Simulation summary

When the Si–O–Si(O) dimer terminated by NC (left) and H (right) and strained by −1% is calculated with Quantum ESPRESSO (PBE, equivalent core), the N(1s) core-electron binding energy shift is -1.26 eV and the Si 2p binding energy shift of the left atom is 1.66 eV.

When the O-bridged dimer structure HO-Si-O-Si-CN is calculated with Quantum ESPRESSO (PBE, equivalent core), the N(1s) core-electron binding energy shift is -1.26 eV, the Si 2p binding energy shift of the left atom is 1.63 eV and the Si 2p XPS shift of the right-hand atom is 1.63 eV.

When the H3CO–Si(NH)–O–Si(O)–OCH3 dimer under +2% strain is calculated with r²SCAN ΔSCF with a full core hole, the N(1s) core-electron binding energy shift is -1.54 eV and the Si 2p XPS shift of the right-hand atom is 2.16 eV.

When the −1% strained surface with H-Si(NH)-O-Si(O)-OCH3 dimers is calculated with VASP (PBE, half hole), the N(1s) core-electron binding energy shift is -1.71 eV and the Si 2p XPS shift of the right-hand atom is 2.10 eV.